According to LAK, KLaSn2O6 (space group P4/mmm) (remark: doubtful: it includes the strain energy of another functional's geometry) has a ΔE_f of -2.49 eV per atom.
According to GGA-PBEsol, Ni₅AuSn₂ (space group #38) has a longest Ni–X distance (X = first-shell neighbor) of 2.784 Å.
According to HSE06@PBE, a freestanding sheet of Ga₃TeS₂ (uniaxial ΔL/L_0 = +1.5% along the in-plane direction orthogonal to a shortest lattice vector) has a calculated bandgap energy of 2.26 eV.
At the PET-OMat-S (machine-learned potential) level, Mn₂AlSb (space group #4) (biaxial ε_∥ = +0.8%, (100) plane) shows an average volume per atom of 15.7 A^3/atom.
According to GGA-PBEsol, Ta4Nb2C3N3 (space group P-62m) has a lattice constant a of 5.154 Å, a lattice parameter c of 5.704 Å, a theoretical density of 12.50 g/cm³ and a mean nearest-neighbour distance of 2.225 Å.
According to PET-OMat-S (machine-learned potential), Au₄AgIn₂Sn (space group #25) (remark: without LO-TO splitting) has an ω_max(Γ) of 134 cm-1.
According to PET-OMat-S (machine-learned potential), WMo2 (space group P-3m1) (+3.6% biaxial strain in the (0001) plane) (remark: without LO-TO splitting) has an ω_max(Γ) of 202 cm-1.
According to SCAN, CoIn₃ (space group #136) (biaxial ε_∥ = +1.5%, (001) plane) has a near-Fermi-level density of states (DOS, window half-width ≈ 0.4 eV) of 0.404 states/eV per atom.
At the GGA-PBEsol level, KScTi₂O₆ (space group #38) (remark: doubtful) shows an effective mass of electrons of 2.19 m_0.
According to GFN1-xTB (tight binding), ordered Si₀.₁₂₅Ge₀.₈₇₅ (space group #156) has an average volume per atom of 24.0 A^3/atom.
According to WC, a freestanding sheet of ordered ZrSnS₀.₅Se₃.₅ (uniaxial ΔL/L_0 = +1.2% along the in-plane direction orthogonal to a shortest lattice vector) has a near-Fermi-level density of states (DOS, window half-width ≈ 0.2 eV) of 0.198 states/eV per atom.
At the GGA-PBE level, cadmoselite (CdSe) (remark: without LO-TO splitting) shows an ω_max(Γ) of 174 cm-1.